First-principles data

Compound & Symmetry & System & Theory & Remark & Result \\
\hline
SrCa$_3$Y$_2$O$_6$ & Cm & - & DFT (PBEsol) & - & volume 13.9 Å³/atom \\
Y$_5$Cu$_4$Ga(110) slab & P4/mmm & d$_{slab}$ = 4.9 Å & r²SCAN+D3(BJ) & doubtful & density of states within about 0.2 eV of the Fermi energy 1.073 states/eV per atom \\
L11 PtCu & R-3m & Ti substituting for Pt, 1 in 16 & N12 & - & density of states within about 0.4 eV of the Fermi energy 0.507 states/eV per atom \\
Ni$_2$SnSb & P-6m2 & neutral Ni monovacancy, 32-atom supercell, elemental reference states & PET-OMat-S (machine-learned potential) & - & energy of formation 0.82 eV \\
LaPbO$_2$Cl & P2$_1$/m & Zr incorporated on the La sublattice, 1/6 substitution & r²SCAN+rVV10 & doubtful: it includes the strain energy of another functional's geometry & substitutional energy 2.23 eV \\
Mg2Y & I41/amd & Lu substituting for Y, 1 in 8 & HSE06 hybrid DFT & - & substitutional energy 0.13 eV \\
AsP & C2/m & 2D form, 3 ML & r²SCAN+D3(BJ) & - & conduction band minimum below the vacuum level 4.32 eV \\
ZrPd$_{14}$In & P4/mmm & neutral Pd monovacancy (site 2 of 5), 32-atom supercell, elemental reference states & HSE06 hybrid DFT & doubtful: it includes the strain energy of another functional's geometry & energy of formation 1.22 eV \\
Sc$_3$InN$_4$(010) slab & Pmmn & d$_{slab}$ = 11.3 Å & DFT-LDA & - & conduction band minimum below the vacuum level 3.36 eV \\
Sc$_2$SbSe & R-3m & - & HISS & - & density of states within about 0.4 eV of the Fermi energy 0.361 states/eV per atom \\
cooperite (PtS) & - & Nb incorporated on the Pt sublattice, 1/16 substitution & HSE06 hybrid DFT & doubtful: it includes the strain energy of another functional's geometry & substitutional energy 1.48 eV \\
MgYCo$_3$Cu & R3m & - & SevenNet-l3i5 (machine-learned potential) & - & bulk modulus K 110 GPa \\
Zn2Hg3SeTe4 & C2 & - & r2SCAN meta-GGA & - & volume 31.2 Å³/atom \\
Ba$_2$HfO$_4$(001) slab & I4/mmm & d$_{slab}$ = 20.0 Å & MACE-MPA-0 (machine-learned potential) & - & surface energy σ 0.52 J/m^2 \\
Li$_2$BaSrSb$_2$ & P-3m1 & neutral Sr-on-Ba antisite, 24-atom supercell, elemental reference states & DFT-LDA & doubtful: it includes the strain energy of another functional's geometry & energy of formation 0.21 eV \\
Pd$_2$AuCu$_2$(001) slab & C2/m & d$_{slab}$ = 4.3 Å & DFT (PBEsol) & - & density of states within about 0.2 eV of the Fermi energy 0.673 states/eV per atom \\
Mg$_6$Ga$_2$N(111) slab & Fm-3m & d$_{slab}$ = 5.0 Å & DFT (PBEsol) & doubtful & density of states within about 0.2 eV of the Fermi energy 0.469 states/eV per atom \\
Ta$_2$NbP(010) slab & Cmcm & d$_{slab}$ = 14.4 Å & DFT (PBEsol) & - & calculated band gap E$_g$ 0.00 eV \\
ZnIn$_4$P$_4$S(11-20) slab & R3m & d$_{slab}$ = 8.2 Å & DFT (PBEsol) & - & surface energy σ 0.61 J/m^2 \\
Li$_2$BaSiSSe$_3$ & Cm & Sb incorporated on the Se sublattice (site 1 of 2), 1/12 substitution & HSE06 hybrid DFT & - & unit-cell edge length a 8.395 angstrom; lattice constant b 9.736 angstrom; lattice constant c 6.341 angstrom; average distance from the dopant atom to the nearest neighboring atom 2.503 angstrom; volume change per atom 2.023 % \\
Pt$_7$Pd$_2$(0001) slab & P-31m & d$_{slab}$ = 6.8 Å & PET-OMat-S (machine-learned potential) & - & surface energy σ 1.44 J/m^2 \\
Rh$_2$Ga$_5$ & P-1 & - & r2SCAN meta-GGA & - & unit-cell edge length a 4.753 angstrom; lattice constant b 6.953 angstrom; lattice constant c 7.358 angstrom \\
ScAlO$_3$ perovskite & - & Ge incorporated on the Al sublattice, doped with 25% germanium & vdW-DF & - & calculated widest DOS gap near the Fermi level E$_F$ 3.417 eV; calculated energy gap between occupied and unoccupied states 0.000 eV \\
BaN$_6$(010) slab & P2$_1$/m & d$_{slab}$ = 6.5 Å & HISS & - & calculated minimum direct band gap 5.419 eV \\